{"compound": "(10-10) TaSiC2 surface", "space_group": "P6_3mc", "system": "11.1 Å slab", "method": "PET-MAD-S 1.6 (machine-learned potential)", "surface energy [J/m2]": 1.78}
{"compound": "ZnMg3SiGeO8", "space_group": "P3m1", "method": "mBJ", "mean electron mass [m_e]": 0.48}
{"compound": "Ti3Sr2BaO9", "space_group": "P4/mmm", "system": "neutral interstitial O, 30-site supercell", "method": "PBEsol+U", "net spin moment of the cell [μB]": 2}
{"compound": "LuSi2NbO8", "space_group": "I-4m2", "method": "WC", "mean electron mass [m_e]": 2.10}
{"compound": "(010) Al2GaAs2P surface", "space_group": "Cm", "system": "6.0 Å slab", "method": "AM05", "calculated smallest direct gap [eV]": 0.665}
{"compound": "Cu2AsBr", "space_group": "P3m1", "system": "(11-20) surface, 3.5 Å film", "method": "RPBE", "calculated band gap [eV]": 0.00}
{"compound": "In2AlGaO6", "space_group": "R3", "system": "neutral Ga vacancy, 40-atom cell", "method": "PBE", "mean outward shift of the defect site's first shell of neighbours [Å]": 0.211, "largest shift of a host atom [Å]": 0.262}
{"compound": "Cd2Sn2SSe3", "space_group": "Pm", "system": "substitutional Ga on the Cd site (next to 6 Se), Ga doping level: 25%", "method": "LDA", "density of states within about 0.4 eV of the Fermi level [states/eV per atom]": 0.194}
{"compound": "(100) Sc2S2Se surface", "space_group": "I-4m2", "system": "5.7 Å slab", "method": "LDA", "ionization energy [eV]": 5.57}
{"compound": "In3NAsSb", "space_group": "P3m1", "method": "SevenNet-0 (machine-learned potential)", "elastic constant C44 [GPa]": 9.00, "Poisson's ratio (Hill average)": 0.408, "Vickers hardness (empirical estimate) [GPa]": 1.511, "longitudinal speed of sound in a polycrystal [km/s]": 3.318, "transverse speed of sound in a polycrystal [km/s]": 1.310, "elastic Debye temperature [K]": 148.5}
{"compound": "(010) HgP4 surface", "space_group": "P2_1/c", "system": "15.6 Å slab", "method": "HSE06@PBE", "calculated band gap [eV]": 1.06}
{"compound": "(100) ordered In0.6Ga0.4Sb surface", "space_group": "C2", "system": "10.1 Å slab", "method": "PBE", "ionization energy [eV]": 4.82}
{"compound": "Hf4C3N", "space_group": "Pm-3m", "system": "substitutional Ti on the Hf site (next to 4 C and 2 N), 1 of 16 replaced", "method": "PBEsol", "lattice constant a [Å]": 4.562, "mean distance from the doped site to its 6 nearest neighbours [Å]": 2.254, "change in volume per atom [%]": -0.979}
{"compound": "NH4CdCl3-type rubidium lead triiodide", "method": "PBEsol", "volume [Å³/atom]": 41.9}
{"compound": "scheelite strontium tungstate", "method": "HSE06", "calculated widest gap near the Fermi level [eV]": 5.858, "calculated gap between filled and empty levels [eV]": 5.858}
{"compound": "CuNi", "space_group": "Pm-3m", "system": "substitutional Ge on the Cu site, Ge doping level: 25%", "method": "PBE", "density of states within about 0.4 eV of the Fermi level [states/eV per atom]": 0.661}
{"compound": "Ti4CN3", "space_group": "R-3m", "system": "neutral vacancy on the Ti sublattice (next to 3 C and 3 N), 32-site supercell", "method": "PBE", "mean outward shift of the defect site's first shell of neighbours [Å]": 0.066, "largest shift of a host atom [Å]": 0.091}
{"compound": "calcium fluoride", "system": "slab model of the (010) surface, t ≈ 8 Å, outermost F atoms replaced with Br", "method": "LDA", "calculated band gap [eV]": 2.08}
{"compound": "CoAgAl2", "space_group": "P4/mmm", "system": "(110) surface, 6.1 Å film", "method": "LDA", "density of states within about 0.2 eV of the Fermi level [states/eV per atom]": 0.770, "largest spin moment on one atom [μB]": 0.210}
{"compound": "millerite (nickel monosulfide)", "space_group": "R3m", "system": "(11-20)-oriented surface, 9.4 Å slab", "method": "r2SCAN", "work function [eV]": 5.50}
{"compound": "WTaS2Se2", "space_group": "P3m1", "system": "substitutional N on the S site (next to 3 Ta), 1 of 8 replaced", "method": "PBE+D3(BJ)", "substitution energy [eV]": 1.15}
{"compound": "A15 Zr3Sn", "space_group": "Pm-3n", "system": "Y substituting for Zr, 1 in 24", "method": "PBEsol", "lattice constant a [Å]": 5.585, "mean distance from the doped site to its 14 nearest neighbours [Å]": 3.287, "change in volume per atom [%]": 0.967}
{"compound": "Al2AsPO8", "space_group": "I-4", "method": "PBE", "energy of mixing from AlAsO4 and AlPO4 in the I-4 structure [meV/atom]": 1.783}
{"compound": "ordered CdSe0.25S0.75", "space_group": "P-43m", "method": "r2SCAN", "volume [Å³/atom]": 26.3}